DFT results

r2SCAN+rVV10 run on Pd3AuSn2Sb6 [R-3] (remark: doubtful: it includes the strain energy of another functional's geometry) finished: formation energy = -0.26 eV/atom
rSCAN run on ZrRhAl5 [P4/mmm] finished: formation energy = -0.69 eV/atom
PBEsol run on TcPdO4 [P2_1/c] (remark: doubtful: a missing or small moment may come from starting with too little spin, or none) finished: formation energy = -1.09 eV/atom
r²SCAN run on MgCdBe2Se4 [P3m1] finished: formation energy = -0.91 eV/atom
PET-OMat-S (machine-learned potential) run on Nb4AgAlC2 [P-6m2] finished: formation energy = -0.39 eV/atom
PBEsol run on BaPtGe2 [R-3m] finished: formation energy = -0.73 eV/atom
PBEsol run on AuBi2F8 [C2/m] finished: formation energy = -1.92 eV/atom
r2SCAN+SOC run on SrCu2CdSb2 [P-3m1] finished: formation energy = -0.38 eV/atom